Computed values

Within r2SCAN, HfTi3N2 (hafnium titanium nitride) (Amm2) is found to have an ε″ (interband, 0.5 eV) of 30, an ε″ (interband, 0.75 eV) of 28, an ε″ (interband, 1 eV) of 26, an ε″ (interband, 1.25 eV) of 21, an ε″ (interband, 1.5 eV) of 17 and an ε″ (interband, 2 eV) of 18.
CsRbNaP (cesium rubidium sodium phosphide) (P-3m1) was studied in r²SCAN+rVV10, where its mean net atomic charge of Cs from Bader analysis equals 0.60 e, its mean net atomic charge of Rb from Bader analysis equals 0.66 e, its mean net atomic charge of Na from Bader analysis equals 0.76 e and its mean net atomic charge of P from Bader analysis equals -2.02 e.
Within r²SCAN+rVV10, La6NiSb2 (lanthanum nickel antimonide) (P-62m) is found to have a resistivity–mean free path product along the worst axis of 45.7 ×10⁻¹⁶ Ω m² and a spin polarization of the current of -1 %.
VPt6Al intermetallic (P4/mmm) was studied in r2SCAN, where its log-log slope of magnetic moment versus volume equals 1.63 and its bulk modulus B equals 252 GPa.
BiAuSe (bismuth gold selenide) (P3m1) was studied in r²SCAN+rVV10, where its CIE L* equals 90, its colour parameter a* equals -1, its CIELAB yellow-blue coordinate b* equals 1 and its CIELAB chroma C* equals 2.
The 119Sn Mössbauer spectrum of Cu2NiSnSe4 (C2) was studied in r2SCAN, where its Sn Mössbauer isomer shift with respect to CaSnO3 or SnO2 equals 2.02 mm/s, its Sn Mössbauer ΔEQ equals -0.14 mm/s, its electric field gradient Vzz at Sn equals 1.67 ×10²¹ V/m² and its EFG asymmetry parameter η at the Sn site equals 0.48.
Within r2SCAN, NaBa4B10O18BrF2 (P21/c) is found to have an occupation n_5p per Ba atom of 5.9, an occupied Ba 5p band center relative to the valence band maximum of -10.41 eV, an occupation n_2p per B atom of 1.1, an occupied B 2p band center relative to the valence band maximum of -5.52 eV, an occupation n_2p per O atom of 5.0 and an occupied O 2p band center relative to the valence band maximum of -3.27 eV.
BaNiIr2 intermetallic (R-3m) was studied in r2SCAN, where its first-neighbor distance r(Ni–Ir) equals 2.51 Å and its first-neighbor distance r(Ba–Ir) equals 3.02 Å.